| Crystal | Symmetry | System | Theory | Unit-cell parameter a [Å] | c [Å] | ρ [g/cm^3] | Mean NN distance [Å] | Distance from calcium to the closest atom in its first coordination shell [Å] | Largest Ca–ligand distance in the first coordination shell [Å] |
|---|---|---|---|---|---|---|---|---|---|
| Ca1 Cl6 Pb1 Sn1 | P312 | biaxial ε<sub>∥</sub> = -1.2%, (0001) plane | GGA-PBEsol | 6.987 | 6.169 | 3.684 | 2.758 | 2.735 | 2.735 |